- InGaZnO4 in the amorphous phase, O atom (bonded to 2 In and 1 Zn; to 2 In and 1 Ga without the defect; 1.48 Å from the defect) at interstitial H (charge +1; as a hydroxyl; nearest metals Ga at 2.3 Å, Zn at 2.6 Å, In at 2.8 Å, In at 2.9 Å and In at 3.0 Å): r²SCAN (remark: such values missed their lab check; a learned potential made the glass; includes a lasting rearrangement of the glass) ¹⁷O quadrupolar coupling constant C_Q 4.11 MHz, ηQ 0.22